V12IrSi3 in Pmmm | DFT (r2SCAN) | computed band gap: 0.00 eV
FrClO4 in P42/nmc | DFT (r2SCAN) | ΔH_f: -0.72 eV per atom
Sc3Bi in I4/mmm | DFT (r2SCAN) | average net Bader charge per Sc atom: 0.64 e | average net Bader charge per Bi atom: -1.93 e
RbAuUSeS2 in Cmcm | r2SCAN+rVV10 | splitting between the top valence band and the next same-spin band: 0.26 eV
KGe3TaO9 in P-6c2 | DFT (r2SCAN) | ratio of bulk to shear moduli (K/G): 1.82 | v_l: 5.19 km/s | transverse speed of sound: 2.93 km/s | Debye velocity: 3.26 km/s | Debye temp.: 389 K | glass limit of κ_lat: 0.99 W/mK
Ca(VO)2(PO4)2·4H2O in P1 | r2SCAN+U | total magnetic moment per atom: 0.07 μB/atom
SrMn2Sb2 in P-3m1 | r2SCAN+rVV10 | Mn 3d electron count per atom (filled states): 5.4 | occupied Mn 3d band center relative to the valence band maximum: -3.72 eV | Sb 5s electron count per atom (filled states): 1.7 | occupied Sb 5s band center relative to the valence band maximum: -9.60 eV | Sb 5p electron count per atom (filled states): 4.6 | occupied Sb 5p band center relative to the valence band maximum: -2.62 eV
YScCTe in P-6m2 | DFT (r2SCAN) | ΔH_f: -1.03 eV per atom
Mn2Te3Se in Pm | r2SCAN+rVV10 | Mn 3d electron count per atom (filled states): 5.5 | mean energy of the filled manganese 3d states measured from the Fermi level: -3.42 eV | Te 5s electron count per atom (filled states): 1.9 | mean energy of the filled tellurium 5s states measured from the Fermi level: -11.35 eV | Te 5p electron count per atom (filled states): 4.4 | mean energy of the filled tellurium 5p states measured from the Fermi level: -2.95 eV
La2Ni4Al5 in Fmmm | DFT (r2SCAN) | density of electronic states at ε_F: 0.47 per eV per atom
NbPdZn in Cmcm | DFT (r2SCAN) | average net Bader charge per Nb atom: 0.56 e | average net Bader charge per Pd atom: -0.75 e | average net Bader charge per Zn atom: 0.19 e
InV4Te8 in F-43m | r2SCAN+rVV10 | In 5s electron count per atom (filled states): 1.1 | mean energy of the filled indium 5s states measured from the Fermi level: -6.58 eV | In 5p electron count per atom (filled states): 1.8 | V 3d electron count per atom (filled states): 3.8 | mean energy of the filled vanadium 3d states measured from the Fermi level: -1.71 eV | Te 5s electron count per atom (filled states): 1.8